Calculated properties

compound; space group; case; theory; lattice constant a [Å]; lattice constant b [Å]; lattice constant c [Å]; mean distance from the doped site to its 4 nearest neighbours [Å]; change in volume per atom [%]
Cd2HgZn5S8; Cm; P substituting for S (site 8 of 8), 12.5% P; DFT (r2SCAN); 14.78; 3.834; 13.89; 2.448; -0.092